Calculated properties

Cr3Si-type Mo<sub>3</sub>Pt was studied in HSEsol, where its electronic density of states near the Fermi level (within about 0.4 eV) equals 0.820 states/eV per atom.